Simulation summary

With PBEsol ΔSCF on r2SCAN+rVV10 geometries, we obtain for a C atom (in C4H10InO3; bonded to 2 H, C and In) of the adsorbed product of the step O-InEt2* + O3 → O-InEt(OOOEt)* (earlier: InEt3 binds at O-H and loses Et as C2H6) on α-cristobalite SiO2(101) with 4.9 single silanols per nm² (coverage 0.61 per nm²) (remark: not checked against measurements; the product may have lower forms) a core-level C 1s binding-energy shift (relative to C bonded to 2 H, C and In in gaseous InEt3) of 0.66 eV. Calculations on a C atom (bonded to H and 2 C; one of 4 alike) of intact adsorbed benzotriazole on pristine (-111) facet of m-HfO2 (θ = 0.76 nm⁻²) with r2SCAN ΔSCF on r2SCAN+rVV10 geometries (remark: not checked against measurements; at best metastable, as a reacted form is lower; less sure, as electrons probably drifted into a level that the hole pulls down) yield a core-level C 1s binding-energy shift (relative to C bonded to H and 2 C in gaseous benzotriazole, a mean over 4 such atoms) of 0.26 eV and a final-state (screening) part of the C 1s shift (relative to C bonded to H and 2 C in gaseous benzotriazole, a mean over 4 such atoms) of -1.15 eV.